L12 FePd3 (space group Pm-3m, cubic) | DFT-r2SCAN | total magnetic moment per atom: 1.11 μB per atom; vs observed: saturation moment per atom 1.06 μB (Cu3Au type, 300 K)
Ga4GeHg2P8Si (space group P-42m, tetragonal), (110) facet | DFT-r2SCAN | γ_surf: 0.79 J m⁻²
Bi2GeS4 (space group R-3m, rhombohedral) | DFT-HSE06 | calculated band gap: 1.22 eV
CrLi2O3 (space group C2/m, monoclinic) | r2SCAN+U, at 300 K with vibrations | r2SCAN+U volume at 300 K including vibrational effects: 8.46 Å³/atom
Nb2VSi6 (space group C222) | DFT-r2SCAN | total magnetic moment per atom: 0.00 μB per atom
germanium diselenide (space group I41/a, tetragonal) | r2SCAN+rVV10 | D_calc: 4.44 g/cc | energy relative to the most stable decomposition products: 34 meV per atom | cohesive energy: 3.42 eV atom⁻¹; vs observed: GeSe2 (amorphous): density 4.16 g/cm³ (293 K); GeSe2 (phase not stated): cohesive energy 3.14 eV per atom (heats of formation)
manganese germanium diphosphide chalcopyrite, (101) facet | DFT-r2SCAN | γ_surf: 1.15 J m⁻²
Al9Sc2Y (space group P4/mmm, tetragonal), spin-orbit: if heavy | DFT-r2SCAN | r2SCAN electron-phonon resistivity at 300 K in the lowest-resistivity direction, including any SOC correction: 7.33 μΩ·cm | resistivity anisotropy ρ_max/ρ_min (r2SCAN, with any spin-orbit correction): 1.05 | r2SCAN Ziman electron-phonon resistivity at 77 K, SOC-corrected where applicable: 0.63 μΩ·cm | relative increase in electron-phonon resistivity with temperature at 300 K in r²SCAN (spin-orbit correction included, if any): 0.402 % per K | Drude relaxation time at 300 K (r2SCAN, with any spin-orbit correction): 19.9 fs | unscreened plasma frequency (r2SCAN, spin-orbit corrected where applicable): 5.74 eV
PbSeO3 (space group P21/m) | HSE06, on the structure from r2SCAN+rVV10 | HSE06 electronic dielectric constant: 4.22
BCNa (space group P63/mmc, hexagonal) | r2SCAN+rVV10 | direction-averaged CLTE at 300 K (full QHA with r2SCAN): 8.6 10⁻⁶/K | degree of cancellation of the positive thermal expansivity contribution by negative-γ phonon modes at T = 300 K (r2SCAN meta-GGA): 0.00 % | Eα² at 300 K (Young's modulus E, mean linear CTE α from dispersion-corrected r2SCAN): 19.6 J/(m³ K²)
AlAsBePo (space group Pmm2, orthorhombic), temperature: 300 | Boltzmann equation in PET-MAD, on a structure that the potential relaxed and DFT didn't | off-diagonal fraction κOD/κL at 300 K (phonon Boltzmann transport, MLFF): 0.00 % | 4-phonon scattering normalised by total scattering for heat-transporting modes at 300 K (phonon Boltzmann equation, MLFF): 9.0 % | thermal-conductivity-weighted median phonon mean free path at 300 K from the BTE with a machine-learning interatomic potential: 248.1 nm | a-axis lattice thermal conductivity at 300 K (BTE, machine-learned potential): 52.27 W/mK | κ_lat along the b axis at 300 K from the phonon Boltzmann equation with a machine-learned potential: 41.22 W/mK | lattice thermal conductivity κL in the c direction at 300 K from the phonon BTE with a machine learning interatomic potential: 32.54 W/mK
Tl2Hg3S4 (space group C2/c) | r2SCAN+rVV10 | E_f: -0.31 eV atom⁻¹
AgBiO2 (space group Pca21, orthorhombic) | HSE06+D3 | E_f: -0.68 eV atom⁻¹
SnGeTeS (space group R3m) | r2SCAN+rVV10 | mean atomic volume: 26.3 Å³/atom
Hg2OSc2 (space group Fd-3m, cubic) | r2SCAN+rVV10 | compression modulus: 91 GPa
Ti7MnFe16Si8 (space group R3m), (11-20) surface | DFT-r2SCAN | γ_surf: 2.59 J m⁻²
Ag2AlInO4 (space group P-3m1, trigonal) | Boltzmann equation in r2SCAN | coherence fraction κC/(κP + κC) at 300 K from r2SCAN BTE calculations: 1.43 % | max-to-min anisotropy ratio of the phonon thermal conductivity at 300 K from r²SCAN BTE calculations: 1.26 | r2SCAN BTE phonon thermal conductivity κph in the direction of poorest heat conduction at 300 K: 14.32 W/mK | ⟨Γ/ω⟩ (phonon BTE, r2SCAN, 300 K): 1.93 % | average lattice thermal conductivity at 300 K from the Boltzmann transport equation with r2SCAN: 15.57 W/mK
C2LiN4Na3 (space group R-3, rhombohedral) | DFT-r2SCAN | electronic dielectric constant: 2.56 | minimum optical vibrational frequency: 99 cm^-1 | highest zone-centre phonon wavenumber with the longitudinal-optical (LO) correction: 2092 cm^-1 | polar coupling factor 1/ε(∞) − 1/ε(0): 0.204
MoZn3Ga3 (space group R3) | DFT-r2SCAN (remark: the magnetic order is undecided) | total magnetic moment per atom: 0.01 μB per atom
As2BiCa2Hg2K2Na2Sb (space group Pmn21, orthorhombic) | DFT-r2SCAN | total magnetic moment per atom: 0.00 μB per atom
As2Cs4GaK3 (space group C2/m, monoclinic), wavelength: 555, thickness: 200 | DFT-r2SCAN | reflectance difference between polarizations at 555 nm: 9 points
Ba3Nb4O12 (space group Im-3m) | DFT-r2SCAN | D_calc: 6.09 g/cc | energy relative to the most stable decomposition products: 11 meV per atom | cohesive energy: 6.58 eV atom⁻¹ | Fermi-level density of states: 0.20 per eV per atom
diphosphorus trisulfide (space group P2/c, monoclinic), temperature: 300 | r2SCAN+rVV10 | κL,c(300 K) from DFT (r2SCAN) + phonon BTE: 0.67 W/mK
S7Sc3Ta (space group R-3, rhombohedral), (3-1-24) facet | DFT-r2SCAN | γ_surf: 0.50 J m⁻²
Ge4Hf4O20PbSr3 (space group P-1, triclinic) | DFT-r2SCAN | modulus of rigidity: 46 GPa | Young's modulus E: 121 GPa
Lu7BiMo4O24 (space group P1), (-131) surface | r2SCAN+U | γ_surf: 0.81 J m⁻²
AlYZn (space group P63/mmc, hexagonal) | DFT-r2SCAN | total magnetic moment per atom: 0.00 μB per atom
CsSm5Te8 (space group C2/m, monoclinic) | DFT-HSE06 | heavier-carrier mean m* from HSE06: 0.64 m_0
LaO3Sr2 (space group P-3m1, trigonal) | r2SCAN+rVV10 | mean atomic volume: 16.9 Å³/atom
Ac3Be4O10Sm (space group P1, triclinic), (11-2) facet | DFT-r2SCAN | γ_surf: 1.27 J m⁻²
AgAl2LiTe4 (space group I-4, tetragonal) | DFT-r2SCAN | D_calc: 4.64 g/cc | energy relative to the most stable decomposition products: -1 meV per atom | cohesive energy: 3.24 eV atom⁻¹
SSeSi (space group Pna21, orthorhombic) | HSE06+D3 | position of the strongest IR peak (HSE06): 467 cm^-1 | band strength A of the most intense infrared absorption with the HSE06 hybrid functional: 616 km/mol per formula unit | volume-normalised total infrared band strength at the HSE06 level: 13.81 km/mol per Å³ | HSE06 IR intensity ratio I_max/ΣI: 60 % | HSE06 maximum zone-center phonon frequency without the non-analytical term correction: 618 cm^-1